RPBE run on As₂BaPd₂ (C2/m) finished: near-Fermi-level density of states (DOS, window half-width ≈ 0.2 eV) = 0.482 states/eV per atom
LDA run on ReS₂Te₂Zr (P6̄m2) finished: V/N = 22 Å3/atom